Simulation summary

A Ga atom (bonded to 4 O; 2.04 Å from the defect) at an O vacancy (charge +2; the missing O was bonded to 2 In and 1 Ga; nearest metals Ga at 2.0 Å, In at 2.4 Å, Zn at 2.8 Å, Ga at 2.8 Å and In at 2.8 Å) in amorphous InGaZnO4 of low density (4.75 g/cm³) was studied in DFT (r2SCAN) (remark: such values missed their lab check; a learned potential made the glass; includes a lasting rearrangement of the glass), where its ⁷¹Ga quadrupolar coupling constant C_Q equals -10.1 MHz and its electric field gradient asymmetry parameter equals 0.83.
Within LAK on r2SCAN geometries, a Ga atom (bonded to 4 O; 2.60 Å from the defect) at an O vacancy (charge +2; the missing O was bonded to 2 In and 1 Ga; nearest metals In at 2.0 Å, In at 2.4 Å, Ga at 2.6 Å, Ga at 3.0 Å and Ga at 3.4 Å) in a-In–Ga–Zn–O with cation ratio In:Ga:Zn = 3:2:1 (remark: such values missed their lab check; a learned potential made the glass) is found to have a ⁷¹Ga quadrupolar coupling constant C_Q of 22.4 MHz.
A Ga atom (bonded to 4 O at 1.81 to 1.89 Å) (the higher in coupling of 2 such) in amorphous In-Ga-O with In:Ga = 1:1 (pristine structure from quench run 2) was studied in LAK on r2SCAN geometries (remark: such values missed their lab check; a learned potential made the glass), where its ⁷¹Ga quadrupolar coupling constant C_Q equals 21.4 MHz.
A Ga atom (neighbours O at 1.89, 1.94, 1.95 and 2.05 Å; H at 1.62 Å; nearest metal Ga at 2.73 Å; 1.62 Å from the defect) at interstitial H (charge -1; as H on metal; nearest metals Ga at 1.6 Å, Ga at 2.0 Å, Ga at 2.7 Å, Ga at 2.8 Å and Ga at 3.2 Å) in amorphous Ga2O3 was studied in DFT (r2SCAN) (remark: such values missed their lab check; a learned potential made the glass; usually not the lowest form at this charge), where its ⁷¹Ga quadrupolar coupling constant C_Q equals -23.7 MHz and its electric field gradient asymmetry parameter equals 0.15.
A Ga atom (bonded to 5 O at 1.82 to 2.26 Å) in a-In–Ga–Zn–O with cation ratio In:Ga:Zn = 1:3:2 (pristine structure from quench run 3) was studied in LAK on r2SCAN geometries (remark: such values missed their lab check; a learned potential made the glass), where its ⁷¹Ga quadrupolar coupling constant C_Q equals 29.3 MHz.
Within LAK on r2SCAN geometries, a Ga atom (bonded to 5 O; to 4 O without the defect; 2.41 Å from the defect) at an O vacancy holding two H (charge +2; as one H on metal and a hydroxyl; the missing O was bonded to 1 In, 1 Ga and 2 Zn; nearest metals In at 1.8 Å, Zn at 2.0 Å, Zn at 2.2 Å, Ga at 2.4 Å and Zn at 3.6 Å) in a-In–Ga–Zn–O with cation ratio In:Ga:Zn = 2:1:1 (remark: such values missed their lab check; a learned potential made the glass) is found to have a ⁷¹Ga quadrupolar coupling constant C_Q of 17.6 MHz.
Within r2SCAN with semicore states, a Ga atom (bonded to 4 O at 1.80 to 1.86 Å) in amorphous In-Ga-Zn oxide (In:Ga:Zn = 4:2:3) (defect-free, quenched sample 6) (remark: such values missed their lab check; a learned potential made the glass) is found to have a ⁷¹Ga quadrupolar coupling constant C_Q of 16.1 MHz.
Within DFT (r2SCAN), a Ga atom (bonded to 4 O at 1.80 to 1.98 Å) in amorphous In-Ga-Zn oxide (In:Ga:Zn = 1:3:6) (defect-free, quenched sample 2) (remark: such values missed their lab check; a learned potential made the glass) is found to have a ⁷¹Ga quadrupolar coupling constant C_Q of 30.2 MHz and an electric field gradient asymmetry parameter of 0.35.
Within HSE06 on r2SCAN geometries, a Ga atom (bonded to 4 O; 3.23 Å from the defect) at an O vacancy (charge +2; the missing O was bonded to 4 In; nearest metals In at 2.0 Å, In at 2.2 Å, In at 2.5 Å, Ga at 3.2 Å and In at 3.5 Å) in amorphous In-Ga oxide (In:Ga = 1:2) (remark: such values missed their lab check; a learned potential made the glass; includes a lasting rearrangement of the glass) is found to have a ⁷¹Ga quadrupolar coupling constant C_Q of 3.4 MHz.
A Ga atom (bonded to 4 O; 3.46 Å from the defect) at interstitial H (charge +1; as a hydroxyl; nearest metals Ga at 2.3 Å, Zn at 2.4 Å, Ga at 2.5 Å, Ga at 2.9 Å and In at 3.3 Å) in a-In–Ga–Zn–O with cation ratio In:Ga:Zn = 2:1:2 was studied in DFT (r2SCAN) (remark: such values missed their lab check; a learned potential made the glass; includes a lasting rearrangement of the glass), where its ⁷¹Ga quadrupolar coupling constant C_Q equals -10.1 MHz and its electric field gradient asymmetry parameter equals 0.69.
Within HSE06 on r2SCAN geometries, a Ga atom (bonded to 5 O; to 4 O without the defect; 2.33 Å from the defect) at interstitial H (charge -1; as a hydroxyl; nearest metals Ga at 2.3 Å, In at 2.4 Å, Ga at 2.6 Å, Zn at 2.6 Å and In at 2.6 Å) in a-In–Ga–Zn–O with cation ratio In:Ga:Zn = 1:2:1 (remark: such values missed their lab check; a learned potential made the glass; metals trap two of the electrons, and in HSE06 such forms are almost never as stable as charge +1; includes a lasting rearrangement of the glass) is found to have a ⁷¹Ga quadrupolar coupling constant C_Q of 15.8 MHz.
A Ga atom (bonded to 4 O; 3.88 Å from the defect) at an O vacancy (charge 0; the missing O was bonded to 3 Ga; nearest metals Ga at 1.5 Å, Ga at 1.6 Å, Ga at 2.2 Å, Ga at 3.5 Å and Ga at 3.9 Å) in amorphous In-Ga-O with In:Ga = 1:5 was studied in DFT (r2SCAN) (remark: such values missed their lab check; a learned potential made the glass), where its ⁷¹Ga quadrupolar coupling constant C_Q equals 15.7 MHz and its electric field gradient asymmetry parameter equals 0.83.
Within DFT (r2SCAN), a Ga atom (bonded to 4 O; 3.38 Å from the defect) at an O vacancy (charge +2; the missing O was bonded to 2 Ga and 2 Zn; nearest metals Ga at 1.8 Å, Zn at 2.3 Å, Zn at 2.6 Å, Ga at 2.6 Å and Zn at 3.0 Å) in amorphous Ga-Zn oxide (Ga:Zn = 2:1) (remark: such values missed their lab check; a learned potential made the glass; includes a lasting rearrangement of the glass) is found to have a ⁷¹Ga quadrupolar coupling constant C_Q of -7.4 MHz and an electric field gradient asymmetry parameter of 0.85.
Within DFT (r2SCAN), a Ga atom (with a share of the trapped electrons; neighbours O at 1.82, 1.88 and 1.91 Å; nearest metal Zn at 2.57 Å; 1.77 Å from the defect) at an O vacancy (charge 0; the missing O was bonded to 2 Ga and 2 Zn; nearest metals Zn at 1.7 Å, Ga at 1.8 Å, Ga at 1.8 Å, Zn at 2.6 Å and Zn at 3.1 Å) in amorphous Ga-Zn oxide (Ga:Zn = 1:1) (remark: such values missed their lab check; a learned potential made the glass) is found to have a ⁷¹Ga quadrupolar coupling constant C_Q of -11.6 MHz and an electric field gradient asymmetry parameter of 0.52.